Computed values

monoclinic Ga₂O₃, S–Li complex (S_O–Li_Ga), charge -2, on the O site with 3 Ga at 1.84 to 1.94 Å and the Ga site with 4 O at 1.84 to 1.87 Å, atom: Ga with 5 O at 1.95 to 2.13 Å and 1 S at 2.24 Å, 2.2 Å from the defect by r²SCAN → QTAIM atomic charge of Ga in the ground state 1.85 e, Ga Bader charge variation ΔQ with respect to the perfect lattice -0.15 e
pristine GaN(101̄0), surface Ga atom (bonded to 3 N, and to W of the adsorbate; 0.1 Å above the adsorbate-free surface's top heavy atom) beside reacted W(CO)6 (split into C6O5W (on Ga and N) and O (on Ga)), θ = 1.01 nm⁻² by r²SCAN on r²SCAN+rVV10 geometries (remark: other products may be lower) → atoms-in-molecules (AIM) charge on Ga in the ground state 1.44 e, Bader charge of Ga with the core hole (hole charge included) 1.55 e